DFT results

With PBEsol, we obtain for AlInGa2Zn2O8 (Pm) a mixing enthalpy with respect to R3m InGaZnO4 and R3m AlGaZnO4 of -5.915 meV/atom.